DFT results

amorphous InGaZnO₄, In atom (neighbours O at 2.04, 2.07, 2.12, 2.14 and 2.20 Å; nearest metal Ga at 3.15 Å; 3.76 Å from the defect) at an O vacancy holding one H (charge 0; as H on metal; the missing O was bonded to 1 In, 2 Ga and 1 Zn; nearest metals Ga at 1.8 Å, Zn at 2.1 Å, In at 2.3 Å, Ga at 2.4 Å and In at 3.3 Å) by LAK on r2SCAN geometries (remark: a learned potential made the glass; it may ionize in a larger cell; this form is never the stable one in HSE06) => s-projected atomic spin population (PAW sphere) 0.003 electrons, p-orbital spin population in the atom's PAW sphere 0.002 electrons, d-projected spin population within the atomic PAW sphere 0.000 electrons
bond-breaking attack by aqueous HF, with HCl present, on the Si–O bond of the low-k SiOCH model cluster Si(CH₃)₂(OH)–OSiH₃, microsolvated by 3 additional H2O, c(preassociated etchant) = 1 mol/L, associative path by LC-ωPBE-D3(BJ)/SMD//B3LYP-D4 (remark: this method missed its lab check; the change with temperature is unreliable) => log10 of the Eyring rate constant per bond (s⁻¹) at 80 °C and 1 M preassociated etchant 1.9
AlN (P6₃mc, #186), S substituting for N at a mixed (a+c) threading dislocation, Burgers vector b = 1/3⟨11-23⟩, ξ ∥ [0001], glide plane (11̄00), most stable core structure found, defect spacing of 10.0 Å along the dislocation line by HSE06 on r2SCAN geometries (remark: the same calculation in r2SCAN missed its lab check in Si; the core shifts or is rebuilt, so it depends on the defects' spacing; may not be converged with the cell's size) => defect–dislocation binding energy at midgap E_F, q = 0 at the core and q = +1 in the bulk, positive for attraction 2.32 eV, defect–dislocation binding energy for q = +1, positive for attraction 2.18 eV
ferroelectric o-phase (Pca21) Hf₀.₅Zr₀.₅O₂ (111) layer between two grounded Ru (0001) contacts, 6 cation planes thick, ordered alloy, hcp Ru strained to fit the film, abrupt single-domain model, polarization counted from cubic fluorite, with Ge in place of all the outermost cations at its top interface, polarized toward the top interface, at the interface that the polarization points away from by r2SCAN+rVV10 (remark: not checked against measurements; the film became distorted at an interface) => N_contacts/A for O(film)–Ru(electrode) 11.0 per nm², length of the shortest contact between oxygen in the film and ruthenium in the electrode 1.98 Å, average length of interfacial contacts between O atoms of the film and Ru atoms of the electrode 2.18 Å, N_contacts/A for Zr(film)–Ru(electrode) 17.7 per nm², length of the shortest contact between zirconium in the film and ruthenium in the electrode 2.97 Å, average length of interfacial contacts between Zr atoms of the film and Ru atoms of the electrode 3.45 Å
substitutional B in the Σ5 (210) symmetric tilt grain boundary about [001] in diamond-cubic Si, q = -1, 1 solute atom per 0.99 nm² by PBEsol (remark: not checked against measurements; no finite-size charge correction) => minimum segregation energy over all sites, relative to a substitutional site in bulk Si (negative if bound) -0.14 eV
SiH₃Cl on Mo₃Si(110) with Si termination and an O precoverage of 17.0 per nm², slab cell with a surface area of 1.35 nm² by rev-vdW-DF2 (remark: the surface itself rearranges; the layer rearranges into a lower form than its reference; it may split as it lands; the search may have missed a lower arrangement of the layer; may include a further rebuilding of the surface) => longest intra-adsorbate Si-H bond length 1.50 Å, intramolecular Si–Cl bond length of the adsorbed species 2.06 Å
protolytic elimination of HCl from MoH₂Cl₂ + H₂ to form MoH₃Cl in the gas phase by collision-limit rate theory on ωB97M-V//ωB97X-D3(BJ) (remark: this method missed its lab check on rates; no saddle was found, and the real rate may be far lower) => log10 P_rxn per collision (upper limit, 100 °C, high-P limit) -18.9, log10 P_rxn per collision (upper limit, 200 °C, high-P limit) -14.8, log10 P_rxn per collision (upper limit, 300 °C, high-P limit) -12.2, log10 P_rxn per collision (upper limit, 400 °C, high-P limit) -10.4
cubic diamond (C), substitutional osmium atom (Os_C), charge +1, spin 1/2, about D2d symmetry, nucleus: C with 4 C at 1.53 to 1.54 Å, 5.05 Å from the atom with the most spin, mean of 4 alike by PBEsol on HSE06 geometries (remark: not a gapped ground state in this method) => isotropic ¹³C hyperfine coupling constant 1.84 MHz, dipolar ¹³C hyperfine coupling constant T (A∥ = a_iso + 2T) 0.30 MHz, site spin magnetisation (Voronoi-cell integration) 0.004 electrons
non-crystalline In–Ga–Zn oxide with [In]:[Ga]:[Zn] = 4:1:1, O atom (bonded to 4 In; to 3 In without the defect; 2.44 Å from the defect) at an O vacancy with one H 2.5 Å away (charge -1; as H on metal; the missing O was bonded to 4 In; the metals nearest to the vacant site are In at 1.9 Å, In at 2.0 Å, In at 2.0 Å, In at 2.4 Å and In at 3.7 Å) by HSE06 on r2SCAN geometries (remark: such values missed their lab check; a learned potential made the glass; the structure isn't a minimum in HSE06; it may ionize in a larger cell; metals trap two of the electrons, and in HSE06 such forms are almost never as stable as charge +1; includes a lasting rearrangement of the glass) => ¹⁷O quadrupole coupling C_Q (eQV_zz/h) 3.13 MHz
Al8SbAs7 (F-43m), Si on As's site, an ordered alloy, on the 4b site with 4 Al neighbours at a mean 2.48 Å, in the growth that favours it most, with chemical potentials relative to the elements of 0 eV for Si and -1.25 eV for As by r2SCAN with HSE06 band edges (remark: not checked against measurements) => formation energy E_f of the defect with charge -1 for a Fermi level at the top of the valence band 1.52 eV, formation energy for E_F in the middle of the band gap 0.69 eV
a single Au adatom on Ta(110) under 1.5% of biaxial compression by transition-state theory on r2SCAN+rVV10 (remark: not checked against measurements) => per-path rate constant for hopping in the lowest-barrier direction at 25 °C 96000 s⁻¹, per-path rate constant for hopping in the lowest-barrier direction at 100 °C 2.4e+06 s⁻¹, per-path rate constant for hopping in the lowest-barrier direction at 250 °C 9.3e+07 s⁻¹, per-path rate constant for hopping in the lowest-barrier direction at 400 °C 7.1e+08 s⁻¹
monoclinic ZrO2 (P21/c), C on O's site next to C on O's site, charge +1, spin 1/2, on the O site with 3 Zr at a mean 2.09 Å and the O site with 3 Zr at a mean 2.09 Å, about C1 symmetry, nucleus: Zr with 5 O at 2.09 to 2.20 Å and 2 C at 2.24 to 2.33 Å, 2.33 Å from the atom with the most spin by HSE06 (remark: not checked against measurements) => ⁹¹Zr quadrupole coupling constant C_Q 32.6 MHz, electric field gradient asymmetry parameter 0.41
scission of surface-bound SiClN(CH₃)₂ into surface-bound N(CH₃)₂ and SiCl on the Co/Si termination of CoSi₂(110) by harmonic transition-state theory on r2SCAN+rVV10//rev-vdW-DF2 (remark: the same calculation in rev-vdW-DF2 missed its lab check on barriers) => log₁₀ of the forward rate constant k_f (s⁻¹) at 200 °C 7.2, log₁₀ of the forward rate constant k_f (s⁻¹) at 300 °C 8.3, log₁₀ of the forward rate constant k_f (s⁻¹) at 400 °C 9.0, log10 k_b (s⁻¹ per site, unit coverages) at 300 °C 0.4
the aqueous cleavage of the Si-C bond of SiF3-CH2NH2 (a cluster model of a low-k film, as made or after a plasma) by water, 3 further explicit waters, in pure water, associative path by ωB97M-V/C-PCM//B3LYP-D4 (remark: this method missed its lab check) => Gibbs free energy of the product complex relative to the separated reactants at 25 °C -161.7 kJ mol⁻¹
MgO (Fm3̄m, #225), carbon on the oxygen site (C_O), overall spin moment 2 μB when the defect charge is 0, 1 μB when it is -1 by HISS (remark: the carrier changes its orbital on the way; from an extrapolated curve; such barriers missed their lab check, and real ones can be far lower) => classical barrier for electron capture at charge state 0 (configuration-coordinate diagram) 0.81 eV, classical hole-capture energy barrier from the crossing of the configuration-coordinate curves, initial charge -1 2.09 eV
α-GaN, calcium–iron defect pair (Ca_Ga–Fe_Ga), lowest-energy structure taken separately for each charge by DD-r2SCAN (remark: not checked against measurements) => P_min (q = +1, E_F at VBM), lowest principal value of the elastic dipole tensor P_ij (P > 0 for expansion) 9.4 eV, second-largest principal value of the elastic dipole tensor P_ij at q = +1 with the Fermi level at the valence band edge (positive sign for expansion) 17.6 eV, highest principal component of the elastic dipole tensor, P_max (charge state +1, Fermi level at the valence band maximum, positive for expansion of the host) 18.4 eV